Simulation summary

1. GeSiCSn (#156), (11-20) slab, 3.7 Å thick layer: AM05 electron affinity (EA) 3.91 eV